DFT results

HSE06 gives Ag<sub>4</sub>Mg<sub>2</sub>Sr (I4/mmm, #139) a ΔE<sub>f</sub> of -0.23 eV/atom. HSE06 predicts that ZrTaZn (Imma) has a calculated VBM–CBM gap of 0.00 eV. PBEsol gives Sr2MgMoO6 (Fm-3m) an average ε<sub>∞</sub> of 4.891, a mean long-wavelength refractive index of 2.212 and a birefringence (n<sub>e</sub> − n<sub>o</sub>) of 0.000. optB88-vdW gives TaAu (Pmmn) a D(E) averaged from about 0.2 eV below to about 0.2 eV above E<sub>F</sub> of 0.472 states/eV per atom and a mean magnitude of the group velocity on the Fermi surface of 4.376 10⁵ m/s.